Formula, Space group, Case, Theory, Result
FeNaO₃, No. 74, -, r²SCAN+U, magnetic moment 0.89 μB/atom
Be₂PbBPO₇, No. 7, -, r2SCAN meta-GGA, density 5.22 g/cm³; energy above competing phases 29 meV/atom; cohesive energy 5.84 eV/atom
Al₆ZnAs₄Se₄, No. 6, -, r²SCAN+rVV10, magnetic moment 0.00 μB/atom
BeBCN₃, No. 20, -, DD-r²SCANH, excess of the least direct gap over the band gap by DD-r2SCANH 0.66 eV
Cu₃AgI₄, No. 160, -, r2SCAN meta-GGA, volume 29.1 Å³/atom
Ca4HfP2Se3, R-3m, "(10-110) surface, slab: large", the study of adsorption in HSE06+D4 (starting from r²SCAN+rVV10's structures), adsorption energy of CO by HSE06+D4 -0.83 eV
Mg₂₇Te₁₆Se₇S₄, No. 216, -, r²SCAN+rVV10, density 4.47 g/cm³; energy above competing phases 72 meV/atom; cohesive energy 3.40 eV/atom
Bi₂NiBa₅, No. 55, -, r²SCAN+rVV10, formation energy -0.71 eV/atom
Sc2Nb2F13, P-1, -, r2SCAN meta-GGA, density 3.66 g/cm³; energy above competing phases 40 meV/atom; cohesive energy 5.55 eV/atom
Re₂MgN₄, No. 58, -, r2SCAN meta-GGA, theoretical band gap 0.40 eV
Ga₃O₃N, No. 166, -, "the study of doping limits (r²SCAN, against HSE06's band edges)", p-type doping limit above the valence-band top 2.76 eV; n-type doping limit below the conduction-band bottom -0.11 eV
RuBiS, No. 14, -, r2SCAN meta-GGA, formation energy -0.36 eV/atom